1. Ge (Fd3̄m, #227), 1/2[11̄0](111) slip, in the shuffle set, with 10×10²⁰ free electrons per cm³: HSE06 on r²SCAN geometries (remark: not checked against measurements; the cell has little or no gap) γ_usf, relaxed parallel as well as perpendicular to the slip plane 1116 mJ/m²
2. sublimation Sn3(Me)6S3(s) → Sn3(Me)6S3(g), molecular crystal, space group P43212, 4 formula units per primitive cell: r²SCAN-D4//rev-vdW-DF2 (remark: the same calculation in rev-vdW-DF2 missed its lab check on differences between like compounds) static sublimation energy without vibrational contributions 108.5 kJ mol⁻¹, latent heat of sublimation at 298 K, estimated by subtracting 2RT from the static energy 103.5 kJ mol⁻¹, van der Waals (D4) contribution to the static-lattice sublimation energy 70.3 kJ mol⁻¹
3. ZrSi₂ (Cmcm, #63), B interstitial: RPBE (remark: not checked against measurements) relative formation energy of B (most stable site = 0) under extreme Zr-rich conditions, at which a native defect forms at no energy cost 2.87 eV, relative formation energy of B (most stable site = 0) under extreme Si-rich conditions, at which a native defect forms at no energy cost 1.39 eV, defect formation energy relative to the lowest-energy B site, with chemical potentials halfway between their extremes 2.13 eV
4. MgO (Fm3̄m, #225), S at the O position, net spin 0 μB at charge +4 and 1 μB at charge +3: HSE (remark: one charge is never the lowest (negative U); an unsure charge correction; from an extrapolated curve; such values missed their lab check) structural relaxation energy of the q = +4 state from the atomic positions of the q = +3 state 3.12 eV
5. O(2×1)/Mo(110) with threefold-hollow adsorption at θ_O = 0.5, Si atom (in Cl4Si2; bonded to 2 Cl and Si, and to O of the surface; one of 2 alike) of reacted Si2Cl6 (split into Cl4Si2 (on O) and 2 × Cl (on Mo)), coverage 0.89 per nm²: RPBE ΔSCF on r²SCAN+rVV10 geometries (remark: not checked against measurements; other products may be lower) Si 2p3/2 CLS (reference: Si bonded to 3 Cl and Si in Si₂Cl₆ gas, adsorbate-free surface WF added) -1.61 eV
6. the reaction H2O* → OH* + H* on Ru/Si-terminated CsCl-type RuSi(110): harmonic transition-state theory on RPBE//rev-vdW-DF2 log10(k1/s⁻¹), forward step, T = 200 °C 4.0, log10(k1/s⁻¹), forward step, T = 300 °C 5.3, log10(k1/s⁻¹), forward step, T = 400 °C 6.3, log10 of the reverse rate constant in s⁻¹ at 300 °C, per site at unit coverages 3.3, reactive sticking coefficient at 300 °C (log10) -9.5
7. O adatom on a freestanding BiOCl monolayer: rev-vdW-DF2 (remark: the same atoms are lower as another defect; such values missed their lab check) acceptor ionization energy (0/-) 1.66 eV, (0/-) defect level below the bottom of the conduction band 1.09 eV, vacuum-referenced (0/-1) charge transition level -6.00 eV, (-/2-) defect level above the top of the valence band 1.63 eV, (-/2-) defect level below the bottom of the conduction band 1.12 eV, vacuum-referenced (-1/-2) charge transition level -6.03 eV
8. zincblende InP, P vacancy, charge +2, spin 1/2, about C3v symmetry, nucleus: P with 4 In at 2.51 to 2.59 Å, 2.51 Å from the atom with the most spin, mean of 3 alike: PBEsol on HSE06 geometries (remark: this charge is never the stable one; the isotropic part lacks core polarization; in a test radical the isotropic part was over 25% off the all-electron value) ³¹P isotropic hyperfine interaction a_iso 3.93 MHz, ³¹P anisotropic hyperfine coupling constant b (A∥ = a + 2b) 6.57 MHz
9. CuAu-I ordered In₀.₅Ga₀.₅As, B interstitial migration, an ordered alloy, path: the lowest for long-range travel within one plane, charge +1: r²SCAN (remark: not checked against measurements) migration barrier at a hydrostatic volumetric strain of -1.5% 1.037 eV, migration barrier at a hydrostatic volumetric strain of +1.5% 1.031 eV, hopping barrier for (001) biaxial strain of -2% 0.761 eV, hopping barrier for (001) biaxial strain of +2% 1.291 eV, migration energy at -1% strain under uniaxial stress along [100] of the tetragonal cell, most favorable orientation 0.948 eV, migration energy at +1% strain under uniaxial stress along [100] of the tetragonal cell, most favorable orientation 1.078 eV
10. gaseous hafnium tetrabromide (HfBr4), Br atom (bonded to Hf; one of 4 alike), isolated molecule: r²SCAN ΔSCF on r²SCAN+rVV10 geometries (remark: its lab check passed, but lacked some of these elements) Br 3d5/2 binding energy (referenced to the vacuum level, calibrated to one measured line) 76.18 eV, Br 3d5/2 core-level shift with respect to H-bound Br in gaseous HBr -1.18 eV, Br 3d5/2 BE shift, initial-state part (reference: Br bonded to H in gas-phase HBr) 0.09 eV, screening contribution to the Br 3d5/2 binding energy shift with respect to Br bound to H in gaseous HBr -1.27 eV
11. CaF₂ (Fm3̄m, #225), defect pair of the H interstitial and O at the F position, charge 0, C3v symmetry, atom: the defect's H, with 1 O and 3 Ca as neighbours: r²SCAN H···F distance to the nearest acceptor that the O–H bond points toward 2.31 Å, oxygen–fluorine distance from the donor to the closest acceptor that its O–H bond points towards 2.69 Å, ∠O–H···F (nearest acceptor faced by O–H) 103 deg
12. the gas-phase reaction TeMe(OMe) → TeMe + OMe: PBE0-D3(BJ) Te-O bond distance to the departing ligand in the reactant complex 1.962 Å, total Wiberg-Mayer bond order to the dissociating ligand 0.81, relaxed force constant (1/compliance constant) of the scissile bond 312 N/m, atoms-in-molecules (AIM) charge on the leaving ligand in the reactant -0.57 e, vertical bond dissociation energy, electronic energy only 238 kJ mol⁻¹
13. the gas-phase reaction CH3CN → CH2CN + H: a collision-limit estimate on ωB97M(2)//PBE0-D3(BJ) with Lindemann falloff (remark: not checked against measurements) log k upper limit (base 10, k in s⁻¹) at 300 °C and 100 Pa N₂ -21.6
14. bare WC(0001), ending in W, reaction H2 → H* + H*, 0.88 nm² cell: r²SCAN+rVV10 (remark: not checked against measurements) reaction energy with the products still adsorbed and the surface annealed, referenced to the separated reactants -2.30 eV
15. wurtzite ZnO (P6₃mc, #186), Pd interstitial: HSE nearest-neighbour distance dNN of Pd (neighbour: O), charge +2 2.10 Å, nearest-neighbour distance dNN of Pd (neighbour: O), charge +1 1.98 Å, nearest-neighbour distance dNN of Pd (neighbour: O), charge 0 2.00 Å
16. the gas-phase addition MoOCl4 + NH3 → Mo(NH2)(OH)Cl4: transition-state theory with Eckart tunneling on PBE0-D3(BJ)//ωB97X-D3(BJ) (remark: not checked against measurements; may be far slower at low pressure) common logarithm of the high-pressure limiting rate coefficient in cm³ molecule⁻¹ s⁻¹ at 100 °C -33.1, common logarithm of the high-pressure limiting rate coefficient in cm³ molecule⁻¹ s⁻¹ at 200 °C -29.0, common logarithm of the high-pressure limiting rate coefficient in cm³ molecule⁻¹ s⁻¹ at 300 °C -26.2, common logarithm of the high-pressure limiting rate coefficient in cm³ molecule⁻¹ s⁻¹ at 400 °C -24.3